The band of the C-C stretch of CH bonded to two C and Pt (mixed with the bend of CH bonded to two C and Pt; C-C stretch of CH2 bonded to C and Ru; the 4th highest in wavenumber of 4 such; one mode per cell) at the reacting site after the step Pt(MeCp)Me3 → C9H15Pt* + H* (Pt(MeCp)Me3 dissociates at a C-H bond of the ring's methyl) on Ru(0001) covered by a quarter monolayer of hcp-hollow O in a (2×2) structure (1.0 nm² per periodic cell) was studied in rev-vdW-DF2 (remark: the product may have lower forms), where its mean length of the stretching bonds equals 1.429 Å.
The band of the C-H stretch of CH3 bonded to N (the highest in wavenumber of 3 such; 3 modes per cell) at the reacting site after the step Hf(NMe2)4 → Hf(NMe2)3* + NMe2* on clean germanium (100) surface with p(2×2) dimer buckling (1.3 nm² per periodic cell) was studied in PBEsol (remark: another conformer than in r2SCAN+rVV10; the product may have lower forms), where its harmonic wavenumber (intensity-weighted mean) equals 2908 cm-1.
Within ωB97M-V//r²SCAN+rVV10, the reaction Al(SCH3)3* → Al vacancy + Al(SCH3)3(g) at a top Al atom (originally bonded to 5 F) on α-AlF3(01-12), 5c site (1.92 nm² slab cell) (remark: not checked against measurements; a state may be metastable) is found to have a desorption energy of the etch product of 3.90 eV.
Within r²SCAN ΔSCF, a Zn atom (neighbours O at 1.89, 1.94, 1.97 and 2.09 Å; nearest metal Zn at 2.90 Å; 3.49 Å from the defect) at an O vacancy (charge +2; the missing O was bonded to 1 Ga and 3 Zn; nearest metals Ga at 2.1 Å, Zn at 2.7 Å, Zn at 2.8 Å, Zn at 2.9 Å and Ga at 3.2 Å) in amorphous Ga-Zn oxide (Ga:Zn = 1:1) (remark: not checked against measurements; a learned potential made the glass; includes a lasting rearrangement of the glass; without the cell's charged background, about 0.2 eV higher per unit of positive charge) is found to have a core-level Zn 2p binding-energy shift (relative to its element's mean in the defect-free film) of -0.25 eV.